| Compound | Case | Method | Remark | Strongest-binding-site segregation energy, relative to the most stable site in bulk Cu (negative if bound) [eV] |
|---|---|---|---|---|
| F at the Σ5 (310)[001] symmetric tilt grain boundary of Cu (fcc) | number of solute atoms per unit GB area = 1.24 nm⁻² | DFT-r2SCAN | this method missed its lab check | -1.10 |